DFT results

amorphous InGaZnO4 cooled from the melt at 3 K/ps, Ga atom (bonded to 5 O; 3.92 Å from the defect) (the lower in coupling of 2 such) at interstitial H (charge -1; as H on metal; nearest metals Ga at 1.7 Å, Zn at 1.9 Å, Ga at 2.4 Å, Ga at 2.6 Å and Ga at 3.2 Å) / HSE06 on r2SCAN geometries (remark: such values missed their lab check; a learned potential made the glass; usually not the lowest form at this charge) / C_Q(⁷¹Ga): -23.5 MHz
In-Ga-Zn oxide (amorphous, 1:3:2 metal atomic ratio), Ga atom (bonded to 4 O; 3.56 Å from the defect) at an O vacancy (charge 0; the missing O was bonded to 1 In, 1 Ga and 1 Zn; nearest metals Zn at 1.7 Å, In at 2.0 Å, Ga at 2.6 Å, Zn at 3.2 Å and Ga at 3.6 Å) / DFT (r2SCAN) (remark: such values missed their lab check; a learned potential made the glass) / C_Q(⁷¹Ga): 15.6 MHz / quadrupole asymmetry parameter η: 0.56
amorphous form of Ga2O3, Ga atom (bonded to 4 O; 3.07 Å from the defect) at an O vacancy holding two H (charge +2; as one H on metal and a hydroxyl; the missing O was bonded to 3 Ga; nearest metals Ga at 1.8 Å, Ga at 1.9 Å, Ga at 2.4 Å, Ga at 3.1 Å and Ga at 3.5 Å) / DFT (r2SCAN) (remark: such values missed their lab check; a learned potential made the glass) / C_Q(⁷¹Ga): 27.1 MHz / quadrupole asymmetry parameter η: 0.42